First-principles data

r2SCAN run on Ca5Sn2P6 (space group Pbam) finished: calculated least direct gap = 0.93 eV, calculated band gap with spin-orbit coupling = 0.85 eV
r2SCAN run on In2Pt4Y3 (space group #12) finished: electrons per atom (filled shells, In 5p) = 2.3, band centre from the Fermi level (filled shells, In 5p) = -3.16 eV
r²SCAN+rVV10 run on La4N2SeS2 (space group #12) finished: electron mass (along b) = 0.45 m_e, electron mass (along c) = 0.83 m_e, electron mass (normal to the bc plane) = 11 m_e
r2SCAN run on YRa2O3Cl (space group #129) finished: hole mass (in the ab plane) = 2.1 m_e